Computed values

crystal; symmetry; case; method; remark; result
AlCu2Mn Heusler alloy; Fm-3m; (110) facet, film thickness 6.2 Å; LDA; -; "density of states N(E) averaged over approximately E_F ± 0.2 eV 0.502 states/eV per atom; largest atomic spin magnetic moment 4.025 Bohr magnetons"
Ir2Ti2Mg; -; thin (101)-oriented layer, ≈11-Å-thick layer with the outermost Ir substituted by Ru, indices in the ordered crystal's lattice basis; optPBE-vdW; -; density of states N(E) averaged over approximately E_F ± 0.2 eV 0.726 states/eV per atom
Mg3Au4Zn; P4/mmm; (110) surface, 4.6 Å film; r²SCAN; -; density of states N(E) averaged over approximately E_F ± 0.2 eV 0.381 states/eV per atom
MgYAuAg; F-43m; (110) surface, 9.7 Å film; HSE06; doubtful; density of states N(E) averaged over approximately E_F ± 0.2 eV 0.618 states/eV per atom
AlIn4Ti5; P4/mmm; (101) facet, film thickness 5.8 Å; GGA-PBEsol; -; density of states N(E) averaged over approximately E_F ± 0.2 eV 1.738 states/eV per atom
La2AsTe; P4/mmm; (110) facet, film thickness 12.5 Å; AM05; doubtful; density of states N(E) averaged over approximately E_F ± 0.2 eV 0.377 states/eV per atom
AgCu3Al3; R3m; -; GGA-PBEsol; -; density of states N(E) averaged over approximately E_F ± 0.2 eV 0.305 states/eV per atom
BiInNi3; P-6m2; (11-20) facet, film thickness 8.5 Å; GGA-PBEsol; -; density of states N(E) averaged over approximately E_F ± 0.2 eV 0.701 states/eV per atom